First-principles data

Q: What does GGA-PBE give for iron(III) oxyfluoride in Pmn2₁?
A: The density is 4.51 g cm⁻³, the decomposition energy ΔE_d (compound minus competing phases) is -10 meV atom⁻¹ and the cohesive energy (E_coh) is 4.76 eV/atom.
Experimentally, FeOF (rutile, P42/mnm) has a density of 4.55 g/cm³ (single crystal, X-ray density, X-ray cell).

Task: estimate the r2SCAN meta-GGA result for Ge₂LiO₆Sc in R3.
Answer: density 5.09 g cm⁻³, decomposition energy ΔE_d (compound minus competing phases) 108 meV atom⁻¹ and cohesive energy (E_coh) 5.37 eV/atom

Task: estimate the r2SCAN meta-GGA result for tusionite (B₂MnO₆Sn).
Answer: density 4.80 g cm⁻³, decomposition energy ΔE_d (compound minus competing phases) -23 meV atom⁻¹ and cohesive energy (E_coh) 5.87 eV/atom
Experimentally, it has a density of 4.73 g/cm³ (tusionite, dolomite type, measured specific gravity).

Task: estimate the r2SCAN+rVV10 result for Ca₂NaS₄Sc in Cmmm.
Answer: density 2.67 g cm⁻³, decomposition energy ΔE_d (compound minus competing phases) 16 meV atom⁻¹ and cohesive energy (E_coh) 5.00 eV/atom

Q: What does r2SCAN meta-GGA give for HfIr₆Mn₆ in Cmmm?
A: The density is 14.65 g cm⁻³, the decomposition energy ΔE_d (compound minus competing phases) is 59 meV atom⁻¹, the cohesive energy (E_coh) is 5.78 eV/atom and the density of states at the Fermi energy is 0.43 per eV per atom.

Q: What does r2SCAN meta-GGA give for dipotassium triselenide in P2₁2₁2?
A: The density is 3.40 g cm⁻³, the decomposition energy ΔE_d (compound minus competing phases) is 41 meV atom⁻¹ and the cohesive energy (E_coh) is 2.77 eV/atom.
When K2Se3 (Cmc21) is measured, the density is 3.31 g/cm³ (directly measured, not X-ray density).

Task: estimate the r2SCAN meta-GGA result for CuS₃Ta in P2₁/m.
Answer: density 5.51 g cm⁻³, decomposition energy ΔE_d (compound minus competing phases) 22 meV atom⁻¹ and cohesive energy (E_coh) 5.04 eV/atom

Task: estimate the r2SCAN+rVV10 result for Cu₂MnSe₄Si in Pmn2₁.
Answer: density 5.11 g cm⁻³, decomposition energy ΔE_d (compound minus competing phases) 7 meV atom⁻¹ and cohesive energy (E_coh) 3.91 eV/atom